At the HSE06 level, S at the O position in Ca₄OCl₆ (P6₃mc) (substituted fraction x = 1/4) shows a substitution energy of 2.94 eV.